First-principles data

Task: estimate the r²SCAN+rVV10 result for C4H4N4O2 (Pccn).
Answer: hole eff. mass (a direction) 3.0 mₑ, hole effective mass along b 13 mₑ and hole effective mass along c 28 mₑ

Task: estimate the r²SCAN+rVV10 result for tetragonal Rb2TeBr6 (I4/m).
Answer: m_h* (ab plane) 1.3 mₑ and hole effective mass along c 4.2 mₑ

Q: What does r²SCAN+rVV10 give for TlNdMgCl6 (P-31c)?
A: The m_h* (ab plane) is 1.1 mₑ and the hole effective mass along c is 0.80 mₑ.

Task: estimate the r²SCAN+U result for NaMnMoF6 (P-31c).
Answer: hole effective mass along c 20 mₑ

Q: What does r²SCAN+rVV10 give for C7H5F2NO (P21)?
A: The hole eff. mass (a direction) is 1.4 mₑ, the hole effective mass along b is 8.8 mₑ and the hole effective mass perpendicular to the ab plane is 22 mₑ.

Q: What does r²SCAN+rVV10 give for PbAtF (P4/nmm)?
A: The m_h* (ab plane) is 0.85 mₑ and the hole effective mass along c is 0.72 mₑ.

Q: What does r²SCAN+rVV10 give for PbGa2I6 (R3)?
A: The m_h* (ab plane) is 2.2 mₑ and the hole effective mass along c is 0.72 mₑ.

Q: What does r²SCAN give for In2P2O7 (P21/c)?
A: The hole effective mass along b is 4.3 mₑ, the hole effective mass along a direction 3° from [10−1] is 5.4 mₑ and the hole effective mass along a direction 4° from [101] is 8.9 mₑ.

Q: What does r²SCAN+rVV10 give for Ca2AlO3Br (P4/nmm)?
A: The m_h* (ab plane) is 0.88 mₑ.

Task: estimate the r²SCAN result for TlAgF5 (Immm).
Answer: hole effective mass along c 1.6 mₑ, hole effective mass along b 7.6 mₑ and hole eff. mass (a direction) 8.3 mₑ

Task: estimate the r²SCAN+U result for Fe4B6O12S (Cm).
Answer: hole effective mass along b 13 mₑ, hole effective mass at 9° from the a axis 22 mₑ and hole effective mass at 9 degrees from the direction perpendicular to the ab plane 37 mₑ

Task: estimate the r²SCAN result for HfGe(BO3)2 (R-3).
Answer: m_h* (ab plane) 1.6 mₑ and hole effective mass along c 2.0 mₑ

Task: estimate the r²SCAN+rVV10 result for CsAgBi2O4 (C2/m).
Answer: hole effective mass along a direction 26° from [101] 0.92 mₑ, hole effective mass along b 2.7 mₑ and hole effective mass along a direction 19° from [10−1] 4.8 mₑ

Task: estimate the r²SCAN result for Na4SeS (P4/mmm).
Answer: m_h* (ab plane) 2.1 mₑ and hole effective mass along c 5.1 mₑ

Task: estimate the r²SCAN result for yavapaiite-type BaGe(PO4)2.
Answer: hole effective mass along b 1.3 mₑ, hole effective mass at 32° from the c axis 2.2 mₑ and effective mass of holes at 32° to the bc-plane normal 19 mₑ

Task: estimate the r²SCAN+U result for LiMn(CO3)(SO4) (P21).
Answer: hole effective mass along b 2.2 mₑ and hole eff. mass (a direction) 17 mₑ

Q: What does r²SCAN+rVV10 give for RbP15 (P-1)?
A: The hole effective mass along a direction 7° from [1−10] is 1.8 mₑ, the hole effective mass along a direction 4° from [111] is 4.7 mₑ and the hole effective mass along a direction 15° from [11−1] is 13 mₑ.

Q: What does r²SCAN+U give for K2Mo(BO3)2 (P-1)?
A: The effective hole mass along a direction 5 degrees from the crystallographic b axis is 1.9 mₑ, the effective mass of holes at 6° to the bc-plane normal is 7.8 mₑ and the hole effective mass at 19 degrees from the direction perpendicular to the ab plane is 23 mₑ.

Q: What does r²SCAN give for BaTc(PO4)2 (C2/m)?
A: The hole eff. mass (a direction) is 2.4 mₑ and the hole effective mass along b is 4.5 mₑ.

Q: What does r²SCAN give for potassium pentafluorotellurate (Pbcm)?
A: The hole effective mass along c is 3.9 mₑ, the hole eff. mass (a direction) is 4.2 mₑ and the hole effective mass along b is 4.6 mₑ.

Q: What does r²SCAN+U+rVV10 give for TlCrSnBr6 (P312)?
A: The m_h* (ab plane) is 4.5 mₑ and the hole effective mass along c is 6.0 mₑ.

Q: What does r²SCAN give for Cu6PS5Br (R3c)?
A: The m_h* (ab plane) is 0.85 mₑ and the hole effective mass along c is 3.1 mₑ.

Q: What does r²SCAN+U give for CoTiTaO6 (P42nm)?
A: The m_h* (ab plane) is 1.9 mₑ and the hole effective mass along c is 2.2 mₑ.

Q: What does r²SCAN+rVV10 give for BaCdGeSe4 (Ama2)?
A: The hole effective mass along b is 0.63 mₑ, the hole eff. mass (a direction) is 1.2 mₑ and the hole effective mass along c is 1.3 mₑ.